Computed values

ordered Cd0.75Zn0.25Se in P-43m was studied in r2SCAN+rVV10, where its mean Bader charge (Cd) equals 0.81 e, its mean Bader charge (Zn) equals 0.84 e and its mean Bader charge (Se) equals -0.81 e.
FePS in P2/m was studied in DFT-HSE06, where its sizes of the largest moments within atomic spheres (Fe) equals 0.94 μB.